| Compound | Space group | Case | Method | Remark | Isotropic hyperfine parameter a(⁶⁹Ga) [MHz] | Dipolar hyperfine coupling T(⁶⁹Ga) (A∥ = A_iso + 2T) [MHz] |
|---|---|---|---|---|---|---|
| wurtzite GaN | P63mc | Ni on Ga's site, charge 0, spin 3/2, about C3v symmetry, nucleus: Ga with 4 N at 1.95 Å, 5.18 Å from the atom with the most spin | hybrid DFT (HSE06) | the isotropic part lacks core polarization | -1.62 | 0.04 |
| β-Ga2O3 | C2/m | interstitial O next to interstitial O, charge +1, spin 1/2, about C1 symmetry, nucleus: Ga with 6 O at 1.91 to 2.04 Å, 2.02 Å from the atom with the most spin | DD-PBE0 on HSE06 geometries | this charge is never the stable one; the isotropic part lacks core polarization | -30.8 | 1.59 |
| InGaZnO4 (IGZO) | P2/m, No. 10 | pair made of aluminum on the gallium site and nitrogen on the oxygen site (Al_Ga–N_O), Ga and Zn ordered in rows, charge +2, spin 1/2, on the O site with 2 Ga and 2 Zn at a mean 1.99 Å, about Cs symmetry, nucleus: Ga with 5 O at 1.87 to 2.17 Å, 4.23 Å from the atom with the most spin, mean of 2 alike | r²SCAN on HSE06 geometries | the isotropic part lacks core polarization; in a test radical the isotropic part was over 25% off the all-electron value | -3.24 | 0.19 |